{"compound": "HfTaC", "space_group": "Pmn2₁, #31", "method": "the learned potential PET-MAD, at its own relaxed structure and not DFT's", "equilibrium volume predicted by a machine-learned interatomic potential [Å³ per atom]": 14.71, "formation energy ΔE_f with structures relaxed and evaluated by a machine-learned interatomic potential [eV/atom]": -0.695, "MLIP energy above competing phases (MLIP-relaxed structures) [meV per atom]": 52}